DFT results

first transition state in the aqueous cleavage of the Zn-O bond of Zn(OH)(H2O)2-OZn(OH)(H2O)2 (a cluster model of an oxide of In, Ga, Zn or Sn, such as IGZO or ITO) by two HF, 3 further explicit waters, etchant at 1 mol/L, its parts already together, a path on which the metal first binds the new group; at this point: Zn-F forms
functional: ωB97M-V/SMD//B3LYP-D4
Zn-O Wiberg bond order (bond to the leaving group): 0.19
intrinsic atomic orbital (IAO) charge on the Zn center: 1.56 e
IAO charge on the leaving O: -1.18 e
forming-bond Zn–F Wiberg index: 0.04

the second transition state in the aqueous cleavage of the Zn-O bond of Zn(OH)(H2O)2-OSn(OH)3 (a cluster model of an oxide of In, Ga, Zn or Sn, such as IGZO or ITO) by H2O2 (keeping its O-O bond), 3 further explicit waters, etchant at 1 mol/L, a path on which the metal first binds the new group; at this point: 2 Zn-O bonds break
functional: ωB97M-V/SMD//B3LYP-D4
Zn-O Wiberg bond order (bond to the leaving group): 0.03
intrinsic atomic orbital (IAO) charge on the Zn center: 1.55 e
IAO charge on the leaving O: -0.91 e

the intermediate in the aqueous cleavage of the Zn-O bond of Zn(OH)(H2O)2-OSn(OH)3 (a cluster model of an oxide of In, Ga, Zn or Sn, such as IGZO or ITO) by HF, 3 further explicit waters, etchant at 1 mol/L, a path on which the metal first binds the new group; at this point: with the bond whole and a new group other than water on the metal
functional: ωB97M-V/SMD//B3LYP-D4
Zn-O Wiberg bond order (bond to the leaving group): 0.15
intrinsic atomic orbital (IAO) charge on the Zn center: 1.59 e
IAO charge on the leaving O: -0.96 e
Zn-F WBO (newly formed bond): 0.21

first transition state in the aqueous cleavage of the Zn-O bond of Zn(OH)(H2O)2-OGa(OH)2(H2O) (a cluster model of an oxide of In, Ga, Zn or Sn, such as IGZO or ITO) by F⁻, 3 further explicit waters, etchant at 1 mol/L, a path on which the metal first binds the new group; at this point: Zn-F forms
functional: ωB97M-V/SMD//B3LYP-D4
Zn-O Wiberg bond order (bond to the leaving group): 0.16
intrinsic atomic orbital (IAO) charge on the Zn center: 1.55 e
IAO charge on the leaving O: -0.97 e
forming-bond Zn–F Wiberg index: 0.04

the first transition state in the aqueous cleavage of the Zn-O bond of Zn(OH)(H2O)2-OSn(OH)3 (a cluster model of an oxide of In, Ga, Zn or Sn, such as IGZO or ITO) by HF2⁻, 3 further explicit waters, etchant at 1 mol/L, a path on which the metal first binds the new group; at this point: Zn-F forms
functional: ωB97M-V/SMD//B3LYP-D4
Zn-O Wiberg bond order (bond to the leaving group): 0.18
intrinsic atomic orbital (IAO) charge on the Zn center: 1.57 e
IAO charge on the leaving O: -1.00 e
forming-bond Zn–F Wiberg index: 0.04